tetragonal VRuFe$_2$ (P4/mmm, no. 123) by PET-OMat-S (machine-learned potential) -> formation energy from the elements 0.0 eV atom⁻¹
HfZn7 (Fm-3m) by DFT-HSE06 -> formation energy from the elements 0.0 eV atom⁻¹
trigonal Ba$_3$FeSb$_2$O$_6$ (P$\bar{3}$m1, no. 164) by DFT-PBEsol -> formation energy from the elements -1.9 eV atom⁻¹
trigonal Ba$_3$P$_2$O$_2$S$_6$ (P$\bar{3}$m1, no. 164) by MACE-MPA-0 (machine-learned potential) -> formation energy from the elements -1.7 eV atom⁻¹
ZrPd2O6 (P-31m) by DFT-PBEsol -> formation energy from the elements -1.4 eV atom⁻¹
Na4Cr3NiO8 (P2/m) by PBE+U -> formation energy from the elements -2.0 eV atom⁻¹
trigonal NiRuF$_6$ (P312, no. 149) by DFT-r2SCAN -> formation energy from the elements -2.1 eV atom⁻¹
cubic Na$_2$MnI$_6$ (Fm$\bar{3}$m, no. 225) by MS1 -> formation energy from the elements -0.8 eV atom⁻¹
UAs (Pm-3m) by DFT-r2SCAN -> formation energy from the elements -0.9 eV atom⁻¹; vs experimental value: UAs (Fm-3m): formation enthalpy = -234.3 kJ/mol (298 K)
monoclinic MnFe$_5$CoGe (P2/m, no. 10), ordered P2/m structure with 32% unlike-atom pairs by SevenNet-0 (machine-learned potential) -> formation energy from the elements -0.1 eV atom⁻¹
tetragonal HfNb$_9$ (P4/mmm, no. 123) by MACE-MPA-0 (machine-learned potential) -> formation energy from the elements 0.0 eV atom⁻¹
cubic Sr$_3$IrO$_6$ (Fm$\bar{3}$m, no. 225) by DFT-HSE06 (remark: doubtful: it includes the strain energy of another functional's geometry) -> formation energy from the elements -2.0 eV atom⁻¹
trigonal In$_3$Al$_3$As$_2$Sb$_4$ (P3m1, no. 156) by DFT-r2SCAN -> formation energy from the elements -0.3 eV atom⁻¹
trigonal Mo$_2$TiS$_2$Se$_4$ (P$\bar{3}$m1, no. 164) by optPBE-vdW -> formation energy from the elements -0.8 eV atom⁻¹
orthorhombic WNb$_2$Pt (Amm2, no. 38) by PET-MAD-S 1.6 (machine-learned potential) -> formation energy from the elements -0.2 eV atom⁻¹
Hg4LaZn (Pmma) by DFT-r2SCAN (remark: doubtful: it includes the strain energy of another functional's geometry) -> formation energy from the elements -0.3 eV atom⁻¹